Calculated properties

HISS run on near-interface oxygen vacancy in a-SiO2/a-InGaZnO4, 1.6 Å from interface 1 on the amorphous SiO2 side (remark: one site in one model; one charge is only metastable; a nearby site is lower; a lower state of another sort isn't counted; the same calculation in HSE06 missed its lab check) finished: transition level above valence band of amorphous InGaZnO4 (+2/+1) = 5.76 eV
r2SCAN run on O vacancy whose neighbors include 2 N in place of 2 O, near the interface of a-Al2O3 on a-InGaZnO4, 2.4 Å from interface 1 on the amorphous InGaZnO4 side (remark: one site in one model; one charge is only metastable; the glass itself may hold the carrier; a nearby site is lower; a lower state of another sort isn't counted; the defect moves or rebonds away from this site; includes a wider rearrangement of the stack; the same calculation in HSE06 missed its lab check) finished: transition level above valence band of amorphous InGaZnO4 (+2/+1) = 2.29 eV